Calculated properties

Calculations on the krypton–rubidium neutral-atom pair in isolation (lowest electronic state found, head-on collision, by centre-of-mass energy) with scalar-relativistic r²SCAN (remark: not checked against measurements) yield a distance of closest approach (at 1 eV) of 2.637 Å, a distance of closest approach (at 3 eV) of 2.305 Å, a distance of closest approach (at 10 eV) of 1.927 Å, a distance of closest approach (at 30 eV) of 1.570 Å, a distance of closest approach (at 100 eV) of 1.183 Å and a distance of closest approach (at 300 eV) of 0.884 Å.
Calculations on the zirconium–tin neutral-atom pair in isolation (lowest electronic state found, head-on collision, by centre-of-mass energy) with scalar-relativistic LDA (remark: not checked against measurements) yield a distance of closest approach (at 1 eV) of 1.986 Å, a distance of closest approach (at 3 eV) of 1.906 Å, a distance of closest approach (at 10 eV) of 1.732 Å, a distance of closest approach (at 30 eV) of 1.497 Å, a distance of closest approach (at 100 eV) of 1.203 Å and a distance of closest approach (at 300 eV) of 0.939 Å.